Within r2SCAN, amorphous Zr$_{0.62}$Ti$_{0.38}$ (remark: a learned potential made the glass; some cells are partly ordered) is found to have a ρ of 5.90 g/cc.